With vdW-DF2, we obtain for GeSiO4 (space group Cmmm) (+0.8% biaxial strain in the (010) plane) a volume per atom of 9 Å³/atom. Calculations on Ta3W2Mo (space group Cmmm) with DFT-r2SCAN yield an average distance between Ta and its 8 nearest neighbours of 2.809 Å. Calculations on Cs2MoF5 (space group P4/mmm) (+0.75% biaxial strain in the (001) plane) with r²SCANh (remark: not the ground state) yield a net magnetization of 0.4 μB/atom. With EAM (force field), we obtain for CoPdNi4 (space group Cmmm) (+2.25% biaxial strain in the (001) plane) an energy difference ΔE with respect to the unstrained lattice of 5.417 meV/atom and a mean in-plane stress σ∥ (positive = tensile) of 3.021 GPa. Calculations on MgZrPd2 (space group Fm-3m) with rSCAN yield a ΔEf of -0.7 eV per atom. With MS1, we obtain for CuNiH3 (space group Pm-3m) a D(E) averaged from about 0.2 eV below to about 0.2 eV above EF of 0.149 states/eV per atom. Calculations on RbLi2F3 (space group I4/mmm) with MS1 yield a ΔEf of -2.9 eV per atom. Calculations on BaAgGaSn2 (space group I-4m2) with DFT-PBEsol yield a crystal density of 6.968 g/cm³, a ⟨dNN⟩ of 2.971 Å, a unit-cell parameter a of 4.846 Å, a c-axis length of 11.21 Å and a mean Ag-site bond distance (CN = 4) of 2.787 Å. With HISS, we obtain for Y2C3N6 (space group C2/m) (-4.5% biaxial strain in the (001) plane) (remark: without LO-TO splitting) a highest-frequency Γ mode without LO–TO splitting of 2207 cm-1. Calculations on Co2AlSi (space group Fm-3m) (+0.8% biaxial strain in the (110) plane) with HISS yield a D(E) averaged from about 0.2 eV below to about 0.2 eV above EF of 0.187 states/eV per atom, a spin polarization near the Fermi level of 18.09 %, a largest single-site spin moment (m_max) of 0.983 Bohr magnetons, an energy difference ΔE with respect to the unstrained lattice of 1.846 meV/atom and a mean in-plane stress σ∥ (positive = tensile) of 3.431 GPa. Calculations on Al5As3Se3 (space group Pmm2) with DFT-PBEsol yield a ΔEf of -0.6 eV per atom. With DFT-HSE06, we obtain for HfZr2Pt3Zn3 (space group Amm2) an incompressibility of 159 GPa. Calculations on LiFePb2O6 (space group R3) with r²SCAN+rVV10 yield a net magnetization of 0.1 μB/atom. Calculations on hafnium germanate (space group Cmmm) (+3% biaxial strain in the (001) plane) with evGW0@r²SCAN yield a calculated band gap of 3.8 eV. With DFT-PBEsol, we obtain for Pt3Cu2Ga (space group P2/m) a calculated band gap of 0.0 eV. With rMS-RPBEl, we obtain for Sr2AuAs (space group R-3m) a calculated minimum direct band gap of 0.626 eV.